Simulation summary

Task: estimate the r²SCAN result for Zr₃RuZn₂ (P4/mmm, tetragonal).
Answer: lowest optical phonon at the zone centre (negative if imaginary) 85.03 cm⁻¹

Q: What does SOGGA11-X give for ordered Cs₀.₇₅K₀.₂₅I (Cmmm, orthorhombic)?
A: The highest zone-centre vibration of the computed cell is 87.91 cm⁻¹.

Task: estimate the MACE-MPA-0 (machine-learned potential) result for Ba₃Lu₂S₆ (I4/mmm, tetragonal).
Answer: lowest optical phonon at the zone centre (negative if imaginary) -39.45 cm⁻¹

Task: estimate the r²SCAN result for silver aluminium sulfide (AgAlS₂) (R-3m, rhombohedral).
Answer: density 4.203 g/cm³, mean distance to the nearest neighbour 2.372 Å, lattice constant a 3.529 Å, lattice constant c 21.86 Å and shortest distance from Ag to another atom 2.360 Å
As measured, AgAlS2 (chalcopyrite, I-42d) has a density of 3.94 g/cm³.